DFT results

Crystal & Space group & Case & Method & Remark & Result & observed \\
\hline
HfSnS2Se2 & Pm & - & LAK & doubtful: so small a gap may close between the k-points & computed bandgap 0.03 eV & - \\
elemental iron & No. 139 & neutral Fe self-interstitial, -1% biaxial (001) strain, 32-atom supercell, elemental reference states & SevenNet-l3i5 (machine-learned potential) & - & formation enthalpy 3.21 eV & - \\
manganese monoxide & No. 166 & F dopant on an O site, 1/14 substitution & PBE+U & doubtful & total spin moment per cell 0.000 μ_B; largest on-site spin moment 4.522 μ_B & - \\
NaMoO2 & R-3m & - & WC & doubtful: it includes the strain energy of another functional's geometry & ΔEf -1.72 eV per atom & - \\
YSi2TaO8 & No. 119 & - & MACE-MPA-0 (machine-learned potential) & - & bulk modulus B 194 GPa & - \\
chalcopyrite SnMgAs2 & No. 122 & (110) surface, t_film = 8.7 Å & PBEsol+D3(BJ) & - & conduction band minimum below the vacuum level 4.29 eV & - \\
hafnium dioxide & No. 137 & (100) surface, t_film = 7.1 Å & DFT-r2SCAN & - & conduction band minimum below the vacuum level 1.78 eV & HfO2 (phase not stated): electron affinity = 2.7 eV \\
Co2C & Pnnm & (001) surface, 5.7 Å film & DFT-PBE & doubtful: it includes the strain energy of another functional's geometry & surface energy σ 2.77 J/m2 & - \\
GaGeTe & - & neutral Ge vacancy in a sheet, 24-atom cell & DFT-PBEsol & doubtful & electron work function 4.77 eV & - \\
NbY3O7 & No. 63 & - & DFT-PBE & - & volume 13.4 A^3/atom & - \\
TiZrN2 & No. 123 & neutral N vacancy defect (next to 4 Ti and 2 Zr), 32-atom supercell at +1.5% (001) epitaxial strain & DFT-PBEsol & - & mean radial displacement of the defect's first coordination shell (positive outward) 0.131 Å; largest atomic shift in the host crystal 0.177 Å & - \\
SnGe & No. 186 & (11-20) surface, hydrogen-terminated film, 6.5 Å thick & PET-OMat-S (machine-learned potential) & - & surface formation energy with respect to the bulk and H2 molecules 0.338 J/m2 & - \\
orthorhombic tridymite (silicon dioxide) & No. 20 & (110) surface, t_film = 13.1 Å & DFT-PBEsol & - & surface energy σ 1.86 J/m2 & SiO2 (phase not stated): mean surface energy = 0.287 J/m² \\
Hf4CN & No. 65 & (010) surface, t_film = 3.8 Å & r2SCAN+rVV10 & - & electron work function 3.75 eV & - \\
WNbTe4 & No. 31 & isolated sheet, 1 ML & DFT-PBE & - & density of states within about 0.2 eV of the Fermi energy 0.255 states/eV per atom & - \\
1T-hafnium disulphide & - & - & rev-vdW-DF2 & - & me* 0.57 m_e & - \\